DFT results

At the mBJ level, Ag₃InP₂O₈ (space group C2/m, monoclinic) ((001) plane strained biaxially by +3%) shows an electron band mass of 0.48 m0.